Simulation summary

B20 NiSi [P213] by r²SCAN (remark: doubtful: it includes the strain energy of another functional's geometry) -> E_f -0.35 eV per atom [experimental value: NiSi (Pnma): formation enthalpy -20.5 kcal/mol, or -0.444 eV/atom (298 K)]
In3GaP3Sb [Pmm2] by PBE+D3(BJ) (remark: doubtful: it includes the strain energy of another functional's geometry) -> E_f -0.14 eV per atom
PbSi2N4 [P21/m] by GGA-PBE (remark: doubtful: it includes the strain energy of another functional's geometry) -> E_f -0.16 eV per atom
rhombohedral InGaSeTe [R3m, no. 160] by DFT-LDA -> E_f -0.41 eV per atom